Compound & Case & Theory & Remark & Result \\
\hline
antiparallel bilayer of CdI2-type ZnCl2 on HfS2 midway between AbC AcB and AbC BaC stacking & sites lettered from the bottom, anions in capitals, strained to a common lattice & LDA & not checked against measurements & relative energy ΔE (reference: AbC AcB stacking) 15.93 meV per unit cell; distance from the top atomic plane of the lower layer to the bottom atomic plane of the upper layer 3.047 Å; ΔV (top vacuum − bottom vacuum) 109.3 mV \\
a bilayer of PtSSe (S-Pt-Se from the bottom) on ZrS2 with its upper layer shifted 5/12 of the cell's long diagonal from AbC CbA stacking & sites lettered from the bottom, anions in capitals, strained to a common lattice, AbC AcB is at 1/3 & r2SCAN+rVV10 & not checked against measurements & relative energy ΔE (reference: AbC AcB stacking) 10.34 meV per unit cell; distance from the top atomic plane of the lower layer to the bottom atomic plane of the upper layer 3.040 Å; ΔV (top vacuum − bottom vacuum) 692.6 mV \\
a bilayer of SnSSe (Se-Sn-S from the bottom) on SnSe2 midway between AbC AcB and AbC BaC stacking & sites lettered from the bottom, anions in capitals, strained to a common lattice & rev-vdW-DF2 & not checked against measurements; sensitive to the choice of valence shells & relative energy ΔE (reference: AbC AcB stacking) 26.93 meV per unit cell; distance from the top atomic plane of the lower layer to the bottom atomic plane of the upper layer 3.106 Å \\
AbC/CbA-stacked PtSSe over PtSe$_2$ (Se, Pt and S planes from the bottom up) & sites lettered from the bottom, anions in capitals, strained to a common lattice & HSE06-D3(BJ) on r2SCAN+rVV10 geometries & not checked against measurements; sensitive to the layer spacing, which this method didn't relax & relative energy ΔE (reference: AbC AcB stacking) 192.05 meV per unit cell \\
two-layer PtSSe on SnS$_2$ heterostructure in the AbC BaC stacking, with S-Pt-Se sequence from the bottom in the top layer & sites lettered from the bottom, anions in capitals, strained to a common lattice & r2SCAN+rVV10 & not checked against measurements & relative energy ΔE (reference: AbC AcB stacking) -0.76 meV per unit cell; distance from the top atomic plane of the lower layer to the bottom atomic plane of the upper layer 2.954 Å; ΔV (top vacuum − bottom vacuum) 529.7 mV; rigid-layer shear mode frequency 18.5 1/cm; layer-breathing phonon frequency with the layers treated as rigid 28.6 1/cm; sheet density of electrons donated by the lower layer to the upper layer 5.61 ×10¹² cm⁻² \\